Simulation summary

| Formula | Case | Method | Quadrupole coupling eQVzz/h of ²⁷Al [MHz] | Net spin on the atom (in its Voronoi cell) [electrons] |
|---|---|---|---|---|
| alpha-aluminum(III) oxide | nitrogen–vacancy defect pair (NO–VO), charge 0, spin 1/2, about C1 symmetry, nucleus: Al with 5 O at 1.85 to 1.94 Å, with the most spin | DD-PBE0 on HSE06 geometries | 6.23 | 0.262 |